rhombohedral CaYB2Se6 [#148]
functional: r2SCAN
energy of formation: -0.94 eV/atom

tetragonal Ti2Ru8Zn3InGa2 [#139]
functional: r²SCAN+rVV10
remark: doubtful: it includes the strain energy of another functional's geometry
energy of formation: -0.26 eV/atom